DFT results

## rutile GeO2 in P42/mnm, Os on Ge's site, charge +2, atom: Ge with 6 O at 1.83 to 1.98 Å, 3.5 Å from the defect
r²SCAN results
ground-state Bader charge of Ge: 2.59 e
defect-induced change in the Bader charge on germanium: 0.01 e

## Cl/Ge(100)-(2×1) (1 ML, one Cl per dimer atom), surface Ge atom (bonded to 2 Ge, and to 2 O of the adsorbate; 3.6 Å below the adsorbate-free surface's top heavy atom) beside reacted RuO4 (inserted into a surface bond), coverage 0.78 per nm²
r2SCAN on r2SCAN+rVV10 geometries results
remark: other products may be lower
Bader charge on Ge in the ground state: 1.04 e
Bader charge of Ge with the core hole (hole charge included): 0.97 e

## excess Ge atom in non-crystalline Ta₂O₅, charge +2, mean over cells' lowest sites
r²SCAN results
remark: a learned potential made the glass
electrons lost by Ge according to Bader charge analysis: 1.40 e
total spin moment of the cell: 0.0 Bohr magnetons

## ScAl in Pm-3m, Ge on Sc's site
r²SCAN results
QTAIM atomic charge q(Ge): -1.59 e
Ge site moment, m(Ge): 0 Bohr magnetons
relaxation volume: -0.9 Å³
minimum Ge-Al distance: 2.70 Å
minimum Ge-Sc distance: 2.98 Å

## excess Ge atom in non-crystalline Si₄O₅N₂, charge +1, mean over cells' lowest sites
r²SCAN results
remark: a learned potential made the glass; charge or spin leaves the guest in some cells
electrons lost by Ge according to Bader charge analysis: 0.94 e
total spin moment of the cell: 1 Bohr magnetons

## one extra Ge atom in porous carbon-doped silicon oxide (SiCOH) with two methyl groups for each three Si, charge 0, mean over cells
r²SCAN results
remark: the glass is a bond-switching model
atoms-in-molecules charge of Ge at the migration TS: 0.24 e
M_tot at the migration TS: 0.0 Bohr magnetons
nearest-neighbour distance of Ge at the migration saddle point: 1.70 Å
host strain energy at the saddle point of the hop: 1.17 eV

## Si₀.₅Ge₀.₅(100)-(2×1):Cl with one Cl per dimer atom, surface Ge atom (bonded to 2 Si and Ge, and to Si of the adsorbate; 1.9 Å below the adsorbate-free surface's top heavy atom) beside reacted Si2H6 (split into ClH3Si (with Cl from the slab, with no bond to the surface) and SiH3 (on Ge)), coverage 0.82 per nm²
r2SCAN on r2SCAN+rVV10 geometries results
remark: one random arrangement of the alloy; other products may be lower
Bader charge on Ge in the ground state: -0.33 e
Bader charge of Ge with the core hole (hole charge included): -0.94 e

## AlN, Ge dopant on an Al site complexed with a Sc dopant on an Al site, charge -1, atom: Ge with 3 N at 1.99 Å, part of the defect
r²SCAN results
ground-state Bader charge of Ge: 1.00 e

## AlRu in Pm3̄m, vacancy-assisted Ge migration, starting from Ge on Ru's site and a vacancy of Ru, whose lowest pair has Ge moved to Al's site
r²SCAN results
germanium Bader net charge in the minimum-energy state: 0.08 e
m_Ge, lowest-energy state: 0 Bohr magnetons
relaxation volume in the lowest-energy state: 2.7 Å³
nearest germanium-ruthenium separation in the lowest-energy state: 2.46 Å
nearest germanium-aluminum separation in the lowest-energy state: 2.83 Å

## an extra Ge atom in organosilicate glass (SiCOH) with one methyl group to each Si, charge 0, mean over cells
r²SCAN results
remark: the glass is a bond-switching model
atoms-in-molecules charge of Ge at the migration TS: 0.20 e
M_tot at the migration TS: 0.0 Bohr magnetons
nearest-neighbour distance of Ge at the migration saddle point: 1.81 Å
host strain energy at the saddle point of the hop: 0.95 eV

## excess Ge atom in non-crystalline Ir₄₅Ta₅₅, relaxed from the largest voids, mean over sites
r²SCAN results
remark: a learned potential made the glass
net atomic charge of Ge from Bader analysis, saddle point of the easiest hop: -0.34 e
volume enclosed by the zero-flux surfaces around Ge at the lowest-barrier hop's saddle point: 15.1 Å³
local magnetic moment of Ge at the transition state of the lowest-barrier jump: 0 Bohr magnetons
distance between Ge and the closest neighboring atom at the saddle point of the lowest-barrier jump: 2.41 Å

## TiSi₂ in Cmcm, Ge dopant on a Ti site
r²SCAN results
QTAIM atomic charge q(Ge): 0.04 e
Ge site moment, m(Ge): 0 Bohr magnetons
relaxation volume: 10.2 Å³
minimum Ge-Si distance: 2.54 Å